{"compound": "an adlayer of NH2 on Si/Ti-terminated Ti5Si3(0001)", "system": "1.44 nm² cell", "method": "RPBE//rev-vdW-DF2", "remark": "not checked against measurements", "average formation energy per adsorbate at a coverage of 11.1 nm⁻², relative to gas-phase NH3 and H2 [eV]": 0.09}